| crystal | space group | case | functional | remark | result |
|---|---|---|---|---|---|
| hydroxylated α-Al2O3(0001) slab bearing 15.3 bridging OH per square nanometer of surface | - | band of the rock of CH3 bonded to O (4 modes per cell) at the reacting site after the step O-H* + SiPh(OMe)3 → O-SiPh(OMe)2* + MeOH, supercell cross-section 1.4 nm² | rev-vdW-DF2 | not checked against measurements; the product may have lower forms | infrared intensity (per cell, field normal to the surface) 9.2 km/mol |
| amorphous phase of In-Ga-Zn-O with 2:1:2 cation stoichiometry | - | O atom (bonded to 1 In, 1 Ga and 2 Zn; 3.53 Å from the defect) at interstitial H (charge +1; as a hydroxyl; nearest metals Zn at 2.4 Å, Zn at 2.4 Å, In at 2.5 Å, In at 2.6 Å and Ga at 2.7 Å) | LAK on r2SCAN geometries | such values missed their lab check; a learned potential made the glass | quadrupole coupling C_Q of ¹⁷O -1.19 MHz |
| clean GaAs(001) β2(2×4) | - | reaction PH2C(CH3)3(g) → PHC(CH3)3* + H* (dissociative adsorption) at the two atoms of one dimer (bare As and bare As), dimer in the top layer, surface cell of 2.55 nm² | r2SCAN+rVV10 | - | zero-point correction to the transition-state energy (relative to the separated reactants) -0.03 eV; zero-point correction to the reaction energy (from the separated reactants to the product) -0.01 eV |
| P(CH3)3/η2-CuAl(001) (Al/Cu-terminated, b < c < a setting) | - | cell cross-section 1.23 nm^2 | RPBE//rev-vdW-DF2 | not checked against measurements | mean adsorption energy per adsorbate (negative if bound) (0.8 per nm²) -0.62 eV; mean adsorption energy per adsorbate (negative if bound) (1.6 per nm²) -0.49 eV; mean adsorption energy per adsorbate (negative if bound) (2.4 per nm²) -0.31 eV; mean adsorption energy per adsorbate (negative if bound) (3.2 per nm²) 0.04 eV |
| amorphous phase of In-Ga-Zn-O with 5:1:6 cation stoichiometry | - | O atom (bonded to 2 Ga and 1 Zn; 1.93 Å from the defect) at interstitial H (charge -1; as a hydroxyl; nearest metals Zn at 2.6 Å, In at 2.7 Å, Ga at 2.8 Å, In at 2.9 Å and In at 2.9 Å) | LAK on r2SCAN geometries | such values missed their lab check; a learned potential made the glass; it may ionize in a larger cell; metals trap two of the electrons, and in HSE06 such forms are almost never as stable as charge +1 | quadrupole coupling C_Q of ¹⁷O 4.51 MHz |
| product complex formed when HfI4 exchanges ligands with Al(N(CH3)2)3 in the gas phase, giving Hf(N(CH3)2)I3 and Al(N(CH3)2)2I | - | singlet spin state | r2SCAN-D4//ωB97X-D3(BJ) | not checked against measurements | enthalpy at 298 K relative to the separated reactants -165.0 kJ/mol |
| bixbyite In2O3 | - | Ga_In–Ga_In center, charge +1, spin 1/2, on the In site with 6 O at a mean 2.18 Å and the In site with 6 O at a mean 2.19 Å, about C1 symmetry, nucleus: In with 6 O at 2.13 to 2.27 Å, 4.78 Å from the atom with the most spin | HSE06 | the isotropic part lacks core polarization | isotropic ¹¹⁵In hyperfine coupling a -35.6 MHz; axial ¹¹⁵In hyperfine coupling b (A∥ = a + 2b) 1.50 MHz |
| hexafluorobutadiene adsorbed on bare wurtzite ZnO(10-10) | - | adsorbed without dissociation, 0.75/nm² | ωB97M-V//r2SCAN+rVV10 | not checked against measurements; a bond of the surface opens | adsorption energy (negative if bound) -2.37 eV |
| substitutional H on an O site in amorphous tin zinc oxide (Sn/Zn = 1/1) | - | site-averaged | HSE06 | a learned potential made the glass; not checked against measurements; leaves out levels buried in the valence band, so may be too shallow; some of its traps are shallow in r2SCAN, and may ionise in a larger cell | filled Kohn-Sham defect level relative to the conduction band minimum (charge -1) -0.93 eV |
| amorphous In-Ga-Zn oxide (In:Ga:Zn = 1:2:1) | - | Ga atom (neighbours O at 1.84, 1.86, 1.97 and 2.06 Å; H at 1.66 Å; nearest metal In at 3.20 Å; 1.66 Å from the defect) at an O vacancy with one H 3.9 Å away (charge -1; as H on metal; the missing O was bonded to 1 In, 2 Ga and 1 Zn; the metals nearest to the vacant site are Ga at 1.8 Å, In at 2.0 Å, In at 2.2 Å, Zn at 2.5 Å and In at 3.2 Å) | LAK on r2SCAN geometries | such values missed their lab check; a learned potential made the glass; the structure isn't a minimum in HSE06; metals trap two of the electrons, and in HSE06 such forms are almost never as stable as charge +1; the sign means little, as η is near 1 | quadrupole coupling C_Q of ⁷¹Ga 19.4 MHz; field-gradient asymmetry η 0.90 |
| monoclinic InGaZnO4 | P2/m | Al_Ga–V_Ga center, ordered-cation model, N↑ − N↓ equivalent to 0 μB at q = -1 and 1 μB at q = -2, q = -1 not in its lowest-energy configuration but a metastable one | DD-r2SCAN | one charge is never the lowest (negative U); a lower electronic state was found | mass-weighted displacement ΔQ between the charge states (-1/-2) 1.86 amu^½ Å; largest displacement of an atom between the charge states (-1/-2) 0.11 Å |
| bare (111)-oriented platinum surface | - | Cl atom (bonded to 3 Pt of the surface) of reacted HCl (split into Cl (on Pt) and H (on Pt)), adsorbed at a surface density of 0.94 × 10¹⁴ per cm² | RPBE ΔSCF on r2SCAN+rVV10 geometries | other products may be lower | core-level Cl 2p3/2 binding energy (from the Fermi level, calibrated to one measured line) 198.55 eV |
| AlN | - | Be_Al–S_N center, charge +1, spin 1/2, about Cs symmetry, nucleus: Al with 4 N at 1.89 to 1.90 Å, 2.85 Å from the atom with the most spin | HSE06 | the isotropic part lacks core polarization | principal ²⁷Al hyperfine value (smallest in size) 6.15 MHz; principal ²⁷Al hyperfine value (middle in size) 6.16 MHz; principal ²⁷Al hyperfine value (largest in size) 7.39 MHz |
| amorphous InGaO_x (In/Ga = 1/1) | - | O atom (bonded to 1 In and 2 Ga; 2.85 Å from the defect) at an O vacancy holding one H (charge +1; as H on metal; the missing O was bonded to 2 In and 2 Ga; nearest metals Ga at 2.1 Å, In at 2.2 Å, Ga at 2.4 Å, In at 2.9 Å and In at 3.4 Å) | r2SCAN | such values missed their lab check; a learned potential made the glass; the structure isn't a minimum in HSE06 | quadrupole coupling C_Q of ¹⁷O 5.87 MHz; field-gradient asymmetry η 0.75 |
| additional O atom in a-Ni50Zr50 | - | zero-point energy omitted, average of the model structures | PBEsol on rescaled r2SCAN geometries | not checked against measurements; a site's energy may be too low, if the glass itself settled; a most stable site has a host atom moved to another place, and a lower one may have been missed; a learned potential made the glass | solution energy at the most stable site (per atom, from triplet O2 gas) -5.12 eV |
| an O vacancy with added F near the interface of Si4O5N2 on Si(001) | - | 1.5 Å into the amorphous Si4O5N2 from interface 1 | HISS | one site in one model; shallow levels aren't counted; the passivant doesn't stay bonded at the defect | stable charge with the Fermi level at the VBM of Si 1 e; stable charge with the Fermi level at the CBM of Si -1 e |
| amorphous Ga-Zn oxide (Ga:Zn = 1:1) | - | O atom (bonded to 1 Ga and 3 Zn; 2.52 Å from the defect) at an O vacancy (charge +2; the missing O was bonded to 1 Ga and 3 Zn; nearest metals Ga at 2.1 Å, Zn at 2.2 Å, Zn at 2.3 Å, Zn at 2.4 Å and Zn at 3.7 Å) | LAK on r2SCAN geometries | such values missed their lab check; a learned potential made the glass | quadrupole coupling C_Q of ¹⁷O 2.25 MHz |
| subsurface interstitial O under the N-terminated ε-TaN(10-11) surface | - | the most weakly bound atom of an adsorbed layer of 9.5 O atoms/nm² (8 per cell), with the others left on the surface, most stable site 2.15 to 4.3 Å deep | BEEF-vdW on rescaled rev-vdW-DF2 geometries | the same calculation in rev-vdW-DF2 missed its lab check on pure metals; the layer reconstructs the surface, and other reconstructions may be lower; a whole plane shifted sideways, so it may depend on the slab's size; metastable, as a structure with a displaced host atom lies lower; reference state: metastable, as a structure with a displaced host atom lies lower | energy relative to O on the surface 1.78 eV |
| reaction ZrCp2Cl2* + AlI2* → ZrCp2Cl* + AlClI2* on Al-terminated D023-ZrAl3(110) | - | - | optB88-vdW//rev-vdW-DF2 | the same calculation in rev-vdW-DF2 missed its lab check; a lower minimum lies just before the saddle; the top lies below the separated reactants or products | activation barrier from the separately adsorbed reactants -0.14 eV |
| hydroxylated monoclinic HfO2(-111) with 2.3 terminal OH and 2.3 bridging OH per nm², after 4.6 exchanges per nm² of OH for F | - | one impact of a neutral 25 eV Ar atom, incident along the surface normal, aim point 0.1 Å from the topmost Hf, trajectory 1.88 Å from F (0.6 Å above the top) and 0.10 Å from Hf (0.4 Å below the top), T = 0 K, depth measured down from the topmost host atom (negative above) | r2SCAN molecular dynamics | the total energy wasn't well conserved; one trajectory, not a mean | kinetic energy of the projectile (at 39.4 fs) 9.76 eV; kinetic energy of the projectile (at 48.5 fs) 10.99 eV; kinetic energy of the projectile (at 57.4 fs) 11.07 eV; kinetic energy of the projectile (at 66.3 fs) 11.05 eV |
| cubic Ir | Fm-3m | cleavage through a sheet of Pt on Ir sites in the (111) plane, Γ_Pt = 3.91 nm⁻² (1 per 4 primitive 2D cells), cell charge q = 0, cleaved between atomic planes spaced by 2.22 Å | r2SCAN | - | rigid separation energy (at a rigid opening of 0.25 Å) 0.537 J/m²; rigid separation energy (at a rigid opening of 0.45 Å) 1.297 J/m²; rigid separation energy (at a rigid opening of 0.65 Å) 2.054 J/m²; rigid separation energy (at a rigid opening of 0.9 Å) 2.853 J/m²; rigid separation energy (at a rigid opening of 1.4 Å) 3.871 J/m²; rigid separation energy (at a rigid opening of 2.2 Å) 4.510 J/m² |
| CHF3(ads) on freestanding ML-WS2 | - | adsorbed without dissociation, 0.72/nm² | r2SCAN+rVV10 | not checked against measurements | adsorption energy (negative if bound) -0.19 eV |
| amorphous GaZnO_x (Ga/Zn = 2/1) | - | O atom (neighbours Ga at 1.86 Å (which has 4 O), Ga at 1.87 Å (4 O), Ga at 1.92 Å (4 O); 3.98 Å from the defect) at an O vacancy holding one H (charge +1; as H on metal; the missing O was bonded to 2 Ga and 1 Zn; nearest metals Ga at 1.7 Å, Zn at 2.0 Å, Ga at 2.5 Å, Zn at 2.9 Å and Ga at 3.1 Å) | HSE06 on r2SCAN geometries | such values missed their lab check; a learned potential made the glass; includes a lasting rearrangement of the glass | quadrupole coupling C_Q of ¹⁷O 5.74 MHz; field-gradient asymmetry η 0.35 |
| β-Ga2O3 | C2/m | Ca_Ga–V_O center, O site with 3 Ga neighbours at a mean 1.91 Å and Ga site with 6 O neighbours at a mean 2.00 Å, magnetic moment 1 μ_B at q = 0 and 0 μ_B at q = -1, metastable configuration at q = -1 | DD-r2SCAN | one charge is never the lowest (negative U); such values missed their lab check | vertical emission energy if radiative (electron capture at charge 0) 0.23 eV; vertical photoionization energy (electron release from charge -1) 2.96 eV |